Simulation summary

## AlCl2⁻ formation through loss of neutral H2O in DEA to gaseous AlCl2(OH2)
ωB97M-V//ωB97X-D3(BJ) results
remark: not checked against measurements
thermodynamic threshold (T = 0 K): -1.63 eV

## gas-phase ion-pair formation e⁻ + Cu(NMe2) → Cu⁺ + NMe2⁻ + e⁻
PBE0-D3(BJ)//ωB97X-D3(BJ) results
remark: not checked against measurements
thermodynamic threshold (T = 0 K): 9.29 eV

## gas-phase dissociative electron attachment e⁻ + WOCl4(OMe2) → WCl4(OMe2)⁻ + O
PBE0-D3(BJ)//ωB97X-D3(BJ) results
remark: not checked against measurements
thermodynamic threshold (T = 0 K): 3.94 eV

## the gas-phase dissociative electron attachment e⁻ + MoCp2(NH2)2 → MoCp2(NH2) + NH2⁻
PBE0-D3(BJ)//ωB97X-D3(BJ) results
remark: not checked against measurements
thermodynamic threshold (T = 0 K): 1.45 eV